Simulation summary

Pb3Sn2SeTe4 (R-3m), +1.6% biaxial strain in the (11-20) plane
functional: DFT (r2SCAN)
lowest zone-centre optic mode frequency (negative when imaginary): -44.99 cm^-1

TiSiO4 (P2/c)
functional: PET-OMAD-S (machine-learned potential)
bulk elastic modulus: 254 GPa